Calculated properties

- RhNi3 (space group Pm-3m, No. 221): vdW-DF-cx net magnetization 0.62 μB/atom